At the rev-vdW-DF2 level, a substitutional W impurity at the Ti site ($\mathrm{W_{Ti}}$) in hexagonal Sb3 Ti2 Zr3 in P6$_3$/mcm, hexagonal (1 in 8) (remark: doubtful: it includes the strain energy of another functional's geometry) shows an energy of substitution of 2.22 eV.
According to HSE, the (10$\bar{1}$1) surface of rhombohedral Cu2 Pt3 in R$\bar{3}$m, rhombohedral (9.4 Å film) has a theoretical electronic band gap of 0.00 eV.
At the GGA-PBEsol level, the (100) surface of tetragonal Fe2 S2 Tl1 in I4/mmm, tetragonal (3.6 Å film) (remark: doubtful) shows a density of states within about 0.2 eV of the Fermi energy of 0.832 states/eV per atom.
At the LDA level, orthorhombic Cl4 Cs1 Cu2 Tl1 in I222, orthorhombic shows a harmonic average of the effective mass of holes over crystal directions of 1.890 m0.
According to GGA-PBEsol, a substitutional Zn impurity at the Ga site ($\mathrm{Zn_{Ga}}$) in monoclinic Ga1 In2 Sb3 in C2/m, monoclinic (1 in 4) has a cell parameter a of 6.062 Å, a unit cell dimension b of 5.919 Å, a lattice constant c of 17.31 Å, a mean dopant-site bond length (CN = 8) of 3.030 Å and a relative variation of the volume per atom of 0.236 %.
According to r²SCAN, the (100) surface of monoclinic Ag1 Te2 Tl3 in P2$_1$/c, monoclinic (9.9 Å film) has an IP of 4.63 eV.
At the r2SCAN+D3(BJ) level, a neutral vacant Ta site ($\mathrm{Va_{Ta}}$) in rhombohedral B1 Se1 Ta1 in R$\bar{3}$m, rhombohedral (24-atom cell) shows a density of states within about 0.4 eV of the Fermi energy of 0.299 states/eV per atom.
According to GGA-PBEsol, the (100) surface of monoclinic Cd1 Cs1 In1 P2 in C2/m, monoclinic (6.8 Å film) has an IP of 3.60 eV.